Simulation summary

compound  space group  system  theory  remark  minimum Se/Zn site-exchange energy [eV]
Zn3TeSe2  Imm2, orthorhombic  elements: Se and Zn  r²SCAN+rVV10  another defect is cheaper  5.25